First-principles data

SiC [P63mc], interstitial He at the quadruple Shockley stacking fault (4,4) on (0001), 4H polytype, Zhdanov numbers counted towards the Si face, charge 0
functional: PBEsol on rescaled r²SCAN geometries (VASP)
remark: not checked against measurements
segregation energy (on the lowest site in or beside the fault, negative if bound): -0.004 eV

Ru (ruthenium) [P6_3/mmc, hexagonal], Zn substituting for Ru at the (10-12) coherent twin boundary
functional: PBEsol on r²SCAN geometries
remark: not checked against measurements; the reference site may not be converged
segregation energy (on the tighter site in the fault plane, negative if bound): -0.478 eV